Simulation summary

Crystal & Case & Method & Remark & Thermodynamically stable charge state for all Fermi levels in the gap of amorphous InGa$_3$Zn$_2$O$_8$ [e] \\
\hline
O-vacancy defect near the interface of an amorphous HfO$_2$ film on amorphous InGa$_3$Zn$_2$O$_8$ & d = 0.7 Å from interface 2 into a-InGa$_3$Zn$_2$O$_8$, first shell 1 Ga / 1 Hf / 1 Zn & HISS & one site in one model; shallow levels aren't counted; a lower structure may be missing & 2 \\